With B3LYP-D4/C-PCM, we obtain for the aqueous oxidation of the Si-Si bond of Si(NH2)3-SiH3 (a cluster model of silicon-rich nitride) by HO2⁻ (3 further explicit waters, etchant at 1 mol/L, multistep oxidation) (remark: this method missed its lab check) a ΔG at 25 °C from the lower to the upper of the two points defining the ωB97M-V barrier of 47.1 kJ/mol.

With B3LYP-D4/C-PCM, we obtain for B–O bond cleavage in B(OH)2-OSi(OH)3 (a borosilicate glass cluster model) by HF2⁻ in aqueous solution (1 further explicit water, etchant at 1 mol/L, associative path) (remark: this method missed its lab check; with so few waters the barrier may be far off) a ΔG at 25 °C from the lower to the upper of the two points defining the ωB97M-V barrier of 46.4 kJ/mol.

Calculations on the cleavage of the Ge–Ge bond in the Ge cluster model Ge(GeH3)(OH)2-GeH3 by aqueous HF2⁻ (1 further explicit water, etchant at 1 mol/L, associative path) with B3LYP-D4/C-PCM (remark: this method missed its lab check; with so few waters the barrier may be far off; ωB97M-V's barriers for Ge and SiGe are far above those from measured etch rates) yield a ΔG at 25 °C from the lower to the upper of the two points defining the ωB97M-V barrier of 122.5 kJ/mol.

With B3LYP-D4/C-PCM, we obtain for the wet-etch step in which HF and H3O⁺ in water jointly break the In-O bond of the In2O3 cluster model InCl2(H2O)-OIn(OH)2(H2O) (3 further explicit waters, etchant at 1 mol/L, its parts already together, a path on which the metal first binds the new group) (remark: this method missed its lab check; the metal has fewer neighbors than in many solids, so may react far more easily than its film; the metal may hold too few waters; ωB97M-V's barriers on metals are below measured ones; forms with a further bridge, which can be much lower, were left out) a ΔG at 25 °C from the lower to the upper of the two points defining the ωB97M-V barrier of 39.0 kJ/mol.